Q: What does DFT (r2SCAN) give for the (11-20) surface of calcium copper phosphide CaCuP (space group P63/mmc) (4.0 Å thick)?
A: The specific surface energy is 1.15 J m-2.

Task: estimate the PET-OMAD-S (machine-learned potential) result for the (11-20) surface of rhombohedral Sb (space group R-3m) (6.6 Å film).
Answer: specific surface energy 0.57 J m-2